{"formula": "NaCd2GaSe2S2", "sg": "Fmm2", "xc": "rVV10", "remark": "doubtful: it includes the strain energy of another functional's geometry", "energy of mixing ΔE_mix (reference states: NaCd2GaS4 and NaCd2GaSe4, both in space group I-42m) [meV per atom]": 3.419}